Compound, Space group, System, Theory, Result
monoclinic Al1 In2 N4 Sc1, C2/m, -, DFT-PBEsol, wavenumber of the lowest-lying optical phonon at the Brillouin zone centre (negative if imaginary) 129.3 cm-1; average ε∞ 8.471; orientationally averaged refractive index in the long-wavelength limit 2.910
monoclinic Ge1 Si2 Sn1, Cm, "-1.5% [010] uniaxial strain, lateral dimensions fixed", PET-OMAD-S (machine-learned potential), wavenumber of the lowest-lying optical phonon at the Brillouin zone centre (negative if imaginary) 36.03 cm-1
zircon-type ScVO₄, I4₁/amd, at 4 gigapascals, DFT-r2SCAN, wavenumber of the lowest-lying optical phonon at the Brillouin zone centre (negative if imaginary) 82.38 cm-1
CuAu-ordered CuInS₂, -, (110) plane strained biaxially by +1.5%, SevenNet-l3i5+D3(BJ) (machine-learned potential), wavenumber of the lowest-lying optical phonon at the Brillouin zone centre (negative if imaginary) 59.69 cm-1